Simulation summary

thermal ALD of ScSi on Sc/Si-terminated ScSi(010) (axes c < a < b) from ScCp3, then SiH2I2 (doses: 10 Pa for 2 s then 100 Pa for 10 s, with 5 s purges) was studied in a mean-field microkinetic model on rev-vdW-DF2 (worse than guessing on published processes) (remark: this model missed its lab check; the model has no silicide that is richer in Si; the precursor already loosens a ligand as it lands; the model has no sink for the precursor's carbon, so any that stays limits growth; some by-products' volatility is assumed; no growth of ScSi; that may be false, as this functional puts deposition too far uphill), where its net Sc growth per cycle at 100 °C equals 0.00 atoms/nm².